First-principles data

Task: estimate the GGA-PBEsol result for the (1 0 1) Al5Co4Mn surface (space group No. 123) (11.1 Å film).
Answer: calculated band gap 0.0 eV

In experiments on bulk IrNb (phase not stated), the band gap is 0 eV (a metal, no gap).
Q: What does r²SCAN give for the (0 0 1) IrNb surface (space group No. 51) (9.6 Å film) (remark: doubtful)?
A: The calculated band gap is 0.0 eV.